m-HfO₂, interstitial Hf, spin magnetic moments of 0 and 1 μB in charge states +4 and +3, respectively by HSE06 (remark: an unsure charge correction; from an extrapolated curve; such barriers missed their lab check, and real ones can be far lower) -> ΔEb for electron capture, q = +4 (classical, from potential energy curves along the configuration coordinate) 0.87 eV
4H-SiC (space group P6₃mc, #186), N interstitial, overall spin moment 1 μB when the defect charge is 0, 0 μB when it is -1, metastable arrangement when it is 0 by HISS (remark: one vibration describes it poorly; such barriers missed their lab check, and real ones can be far lower) -> ΔEb for electron capture, q = 0 (classical, from potential energy curves along the configuration coordinate) 0.01 eV, Marcus barrier for electron capture in charge state 0 0.00 eV, classical barrier to hole trapping by the defect in charge state -1, from configuration-coordinate curves 0.89 eV, Eb (Marcus), hole capture, q = -1 0.13 eV